| Crystal | Case | Theory | Remark | Thermodynamic charge-state transition energy (+1/0) measured from the valence band top of amorphous SiO2 [eV] | E_CBM(a-SiO2) − ε(+1/0) [eV] |
|---|---|---|---|---|---|
| O vacancy near the interface of SiO2 with the polar basal-plane faces of 4H-SiC, model 3 | 0.8 Å into the amorphous SiO2 from interface 1, the Si face, (0001), of 4H-SiC against SiO2, at a site bonded to 2 Si | HSE06 | one site in one model; one charge is only metastable; this method missed its lab check | 1.46 | 6.01 |